r2SCAN with HSE06's shift gives amorphous Se77S13P10 (remark: a learned potential made the glass; this method failed a lab check: Tauc gap, between like materials) a calculated Tauc gap of 1.623 eV.

r2SCAN with HSE06's shift gives amorphous Nb2O5–Ta2O5–TiO2 (61.1 mol% Nb2O5, 15.9 mol% Ta2O5, 23 mol% TiO2) (remark: a learned potential made the glass) a calculated Tauc gap of 4.181 eV and a refractive index at 633 nm of 2.160.

r2SCAN with HSE06's shift gives amorphous Ta2O5–HfO2–TiO2–ZrO2 (24.2 mol% Ta2O5, 38.5 mol% HfO2, 26.1 mol% TiO2, 11.2 mol% ZrO2) (remark: a learned potential made the glass) a calculated Tauc gap of 4.517 eV and a refractive index at 633 nm of 2.149.

r2SCAN with HSE06's shift predicts that amorphous Nb78La8Ta8Si6 oxide (remark: a learned potential made the glass) has a calculated Tauc gap of 4.219 eV and a refractive index at 633 nm of 2.109.

r2SCAN with HSE06's shift predicts that amorphous Al0.59Si0.41O1.42N0.19 (remark: a learned potential made the glass) has a calculated Tauc gap of 5.676 eV and a refractive index at 633 nm of 1.638.

r2SCAN with HSE06's shift gives amorphous Se58As17Te13S12 (remark: a learned potential made the glass; this method failed a lab check: Tauc gap, between like materials) a calculated Tauc gap of 1.301 eV.

r2SCAN with HSE06's shift predicts that amorphous P5Se95 (remark: a learned potential made the glass; this method failed a lab check: Tauc gap, between like materials) has a calculated Tauc gap of 1.541 eV.

r2SCAN with HSE06's shift predicts that amorphous TiO2–Al2O3–La2O3 (77.3 mol% TiO2, 12.3 mol% Al2O3, 10.4 mol% La2O3) (remark: a learned potential made the glass) has a calculated Tauc gap of 4.279 eV and a refractive index at 633 nm of 2.202.